Q: What does r2SCAN meta-GGA give for Ca2Au2AsSb (space group P3m1) (remark: doubtful: it includes the strain energy of another functional's geometry)?
A: The heat of formation is -0.9 eV atom⁻¹.

Task: estimate the HSE06 hybrid DFT result for K5AgO2Se (space group P4/mmm).
Answer: heat of formation -1.0 eV atom⁻¹

Task: estimate the r2SCAN meta-GGA result for Fe5PtPd4 (space group Cmmm).
Answer: magnetization M 1.7 μB/atom

Task: estimate the TPSS result for Ge4H11NO2Te (space group Pmn21) (remark: doubtful: it includes the strain energy of another functional's geometry).
Answer: heat of formation 0.0 eV atom⁻¹

Task: estimate the PBE0 result for lithium vanadium oxide (Li7VO6) (space group R3).
Answer: calculated energy gap 4.0 eV

Q: What does BEEF-vdW give for osmium(IV) chloride (space group Cmmm) (+2% biaxial strain in the (001) plane, other dimensions held)?
A: The max. atomic spin moment m_s is 1.366 Bohr magnetons, the E_strained − E_unstrained is 0.748 meV/atom and the average in-plane stress (tensile positive) is 0.469 GPa.

Q: What does r2SCAN meta-GGA give for W2IrRh3Al2 intermetallic (space group Amm2)?
A: The density of states within about 0.4 eV of the Fermi energy is 0.321 states/eV per atom and the ΔE relative to the I4mm configuration is 1.728 meV/atom.

Task: estimate the r²SCAN+D3(BJ) result for C7H9NO2S (space group P1) (at 2 GPa).
Answer: lowest zone-centre optic mode frequency (negative when imaginary) 47.69 cm-1

Q: What does DFT (PBEsol) give for EuCd2 (space group Imma)?
A: The average volume per atom is 25 Å³ per atom.

Task: estimate the r2SCAN meta-GGA result for LiMnPO (space group Pmma).
Answer: magnetization M 0.0 μB/atom

Q: What does HSE06 hybrid DFT give for potassium nickel palladium selenide (K4NiPdSe4) (space group C2/m)?
A: The heat of formation is -1.0 eV atom⁻¹.

Task: estimate the DD-PBE0 result for tricesium hexafluoroscandate (space group Fm-3m) (on the lattice of Rb3ScF6).
Answer: strong-absorption edge at α = 10 × 10⁴ cm⁻¹ 11.67 eV, reflectance at 589 nm 3.656 %, refractive index at a wavelength of 589 nm 1.473, imaginary refractive index (589 nm) 0.000, refractive index at a wavelength of 193 nm 1.535 and imaginary refractive index (193 nm) 0.000